Calculated properties

[MACE-MPA-0 (machine-learned potential)] cubic ZrCoLu₂O₆ in Fm3̄m, no. 225 (remark: without LO-TO splitting): highest zone-center phonon = 847 cm⁻¹
[DFT-r2SCAN] zinc-blende AlAs in F-43m, -0.8% biaxial strain in the (110) plane (remark: doubtful: the result may have an error that comes from the set-up or the analysis): electron effective mass = 0.32 electron masses; vs lab value: unstrained AlAs (zincblende, F-43m): electron mass = 0.35 m_e (X minimum)
[HSE06@PBE] NaLuS2 in R-3m, +4.5% uniaxial strain along [1-100]: calculated band gap = 3.39 eV
[GLLB-SC] orthorhombic GaTlSeTe in Fmmm, no. 69: calculated band gap = 1.30 eV
[DFT-PBEsol] rhombohedral SnTiMg₂O₆ in R3, no. 146, -1.2% biaxial strain in the (10-10) plane: hole mass (harmonic mean over directions) = 1.764 m_e, energy relative to the unstrained cell = 2.942 meV/atom, mean in-plane stress, positive in tension = -3.375 GPa
[vdW-DF2] As₄S₃Se₃, nanosheet: ionization energy = 6.03 eV
[DFT-PBEsol] tetragonal TaTiBa₂O₆ in P4/mmm, no. 123, -1% biaxial strain in the (100) plane: density of states within about 0.2 eV of the Fermi level = 0.221 states/eV per atom
[DFT-PBEsol] hexagonal AlHf₆SiC₄ in P6̄m2, no. 187: calculated band gap = 0.00 eV